r2SCAN meta-GGA gives Sc4S3 (space group Cmmm) a DOS near EF (about ±0.4 eV) of 0.528 states/eV per atom.

DFT-LDA predicts that Ge4S6SeTe (space group R3m) has a DOS near EF (about ±0.4 eV) of 0.312 states/eV per atom.

HISS gives a thallium dopant on a gallium site (5-fold site) in SrIn4Ga3 (space group P4/mmm) (substitution level 1/12) a DOS near EF (about ±0.4 eV) of 0.278 states/eV per atom.

r2SCAN meta-GGA gives a selenium dopant on an arsenic site in Ag3AsO4 (space group P-43n) (substitution level 1/4) a DOS near EF (about ±0.4 eV) of 0.049 states/eV per atom.

HSE06 hybrid DFT gives A15 Nb3Ir a DOS near EF (about ±0.4 eV) of 0.463 states/eV per atom.

HSE06 hybrid DFT gives a sulfur dopant on a selenium site (4-fold site) in Co4GaSe8 (space group I-4m2) (substitution level 1/16) a DOS near EF (about ±0.4 eV) of 0.315 states/eV per atom.

r²SCAN+SOC predicts that Pt7Al (space group Fm-3m) has a DOS near EF (about ±0.4 eV) of 0.902 states/eV per atom.

DFT-LDA predicts that neutral zirconium on the indium site in Zr2AgIn (space group I4/mmm) (supercell of 32 atoms) has a DOS near EF (about ±0.4 eV) of 1.030 states/eV per atom.